Calculations on near-interface V_O, a-Al2O3 on bixbyite In2O3(001) (2.4 Å into the bixbyite In2O3 from interface 1, total charge 0, reaction: the O vacancy + H2 → 2 H on its cations) with r2SCAN meta-GGA (remark: one path at one site in one model; the products have a lower arrangement; not checked against measurements) yield a final-state energy relative to the isolated neutral site and gas-phase H2 of 0.54 eV.
Calculations on surface decomposition of CH3C* to CH2C* + H* on the Al termination of Al3Ta(110) with RPBE//rev-vdW-DF2 (remark: not checked against measurements) yield a surface reaction energy ΔE, each adsorbate in its own cell of 0.65 eV.
Calculations on the reaction Ru(EtCp)2 → C14H17Ru* + H* (by C-H scission, on the surface's metal atoms; Ru(EtCp)2 = bis(ethylcyclopentadienyl)ruthenium) at a full inhibitor layer of N,N-dimethylaniline (bound by PhNMe2 → C8H10N* + ½ H2; 2.2 per nm²), less one molecule per cell, on clean TiN(100) (surface cell area 1.78 nm²) with r2SCAN+rVV10 (remark: not checked against measurements; its electronic state is in doubt) yield a ΔE, separated reactants → adsorbed products of 0.45 eV.
Calculations on a Zn atom (bonded to 4 O; to 5 O without the defect; 3.01 Å from the defect) at interstitial H (charge -1; as H on metal; nearest metals Zn at 1.7 Å, Zn at 1.7 Å, In at 2.6 Å, Zn at 2.8 Å and Zn at 3.0 Å) in In-Zn-O in the amorphous phase (In:Zn at. ratio 1:3) with HSE06 on r2SCAN geometries (remark: such values missed their lab check; a learned potential made the glass; usually not the lowest form at this charge; includes a lasting rearrangement of the glass) yield a ⁶⁷Zn quadrupolar coupling constant C_Q of 30.7 MHz.
Calculations on rutile TiO2 with 2 Ga_Ti and 1 V_O per 8-f.u. cell (lowest-energy config. found, stress σ = 0, s.g. P1) with r2SCAN+rVV10 (remark: not checked against measurements) yield a mean bond distance around Ga of 1.922 Å, a d_min of Ga bonds of 1.870 Å, an effective coordination number (ECN) of gallium of 4.9, a largest Ga displacement magnitude u_max from ideal positions of 0.37 Å, a mean bond distance around Ti of 1.940 Å and a d_min of Ti bonds of 1.745 Å.
Calculations on a Ga atom (neighbours O at 1.84, 1.86, 1.87 and 1.89 Å; nearest metal Ga at 3.07 Å; 6.39 Å from the defect) at an O vacancy holding one H (charge 0; as H on metal; the missing O was bonded to 1 In and 2 Zn; nearest metals Zn at 1.9 Å, In at 2.4 Å, Zn at 2.9 Å, Ga at 3.1 Å and Ga at 3.4 Å) in amorphous InGaZnO4 of low density (5.24 g/cm³) with r2SCAN meta-GGA (remark: not checked against measurements; a learned potential made the glass; the structure isn't a minimum in HSE06; this method's Ga and In couplings were 30 to 70% too small in two measured radicals; the isotropic part lacks core polarization; this form is never the stable one in HSE06) yield an isotropic ⁶⁹Ga hyperfine interaction A_iso of 36.7 MHz, a smallest-magnitude principal component of the ⁶⁹Ga HFC tensor of 35.2 MHz, a principal ⁶⁹Ga hyperfine coupling constant of intermediate magnitude of 35.7 MHz and a principal ⁶⁹Ga HFCC (largest in magnitude) of 39.4 MHz.
Calculations on SiH2(NHtBu)2 adsorbed on Si(100)-(2×1), with one OH and one H on each dimer, and every OH on the same side of the row (molecular adsorbate, areal density 0.42 nm⁻²) with r2SCAN+rVV10 yield an E_def(surface) of 0.23 eV, an energy cost of distorting the adsorbate from its free geometry to its adsorbed geometry of 0.15 eV, an interaction energy between the deformed adsorbate and the deformed surface of -1.36 eV and a change in nonlocal dispersion energy on adsorption of -0.45 eV.
With HSE06 hybrid DFT, we obtain for an O vacancy in amorphous In-Ga-Zn oxide (In:Ga:Zn = 3:1:2) (168-atom sample no. 6) (remark: a learned potential made the glass; not checked against measurements; the RPA puts such levels lower in energy; corrected for the glass's own relaxation) a +2/0 transition level depth below the conduction band edge, from the global-minimum site of each charge state of -0.38 eV.
Calculations on the strontium palladium arsenide SrPdAs (P63/mmc) (r²SCAN geometry) with LAK + Boltzmann transport with a constant mean free path (remark: the same calculation in r2SCAN missed its lab check; so anisotropic that a polycrystal's value can lie far from the mean) yield a Hall carrier density at 295 K from the absolute value of the average Hall coefficient of 0.663 ×10²² cm⁻³ and a Hall mobility at 295 K divided by the mean free path in nm of 5.12 cm2/V·s.
With optB88-vdW//rev-vdW-DF2, we obtain for the elementary step CH2CCHCH* + O* → CH2CCHC* + OH* on Rh(111) (remark: the same calculation in rev-vdW-DF2 missed its lab check) a ΔE‡ from the separately adsorbed reactants of 1.39 eV.
Calculations on a substitutional Fe impurity at the Ga site in alpha-GaN (defect conc. 1E20/cm3, q = +1, 4 unpaired e⁻, excl. free-carrier scattering) with PBEsol (partly with r2SCAN force constants) + T-matrix and Boltzmann transport (remark: the same calculation in r2SCAN missed its lab check on dopants that give free carriers; leaves out scattering by the defect's spin or reorientation; from a small supercell, whose images affect the defect strongly; sensitive to a small gap between the defect's levels) yield a mean phonon-defect scattering rate at 1 THz (mass perturbation only) of 0.0019 ns⁻¹, a mean phonon-defect scattering rate at 1.5 THz (mass perturbation only) of 0.0099 ns⁻¹, a mean phonon-defect scattering rate at 2 THz (mass perturbation only) of 0.033 ns⁻¹, a mean phonon-defect scattering rate at 3 THz (mass perturbation only) of 0.20 ns⁻¹, a mean phonon-defect scattering rate at 4 THz (mass perturbation only) of 1.0 ns⁻¹ and a mean phonon-defect scattering rate at 6 THz (mass perturbation only) of 6.2 ns⁻¹.
With transition-state theory on r2SCAN+rVV10 (no better than guessing on published processes), we obtain for the initial uptake of MoOCl4 after the inhibitor bis(dimethylamino)dimethylsilane (100 Pa; a layer with a one-molecule gap in each cell wherever it stays) on clean Mo(110) surface versus an a-SiO2 surface with 4.1 OH groups per nm² (precursor supplied at 10 Pa) (remark: this method missed its lab check on sticking probabilities; first steps on ideal surfaces, not a film's selectivity; one patch of a glass that a learned potential made; the slab has a lower form; this approach missed its lab check on selectivity; uptake on Mo(110) is rough) a log10 of the uptake rate ratio of Mo(110) to SiO2 at 250 °C of 5.2.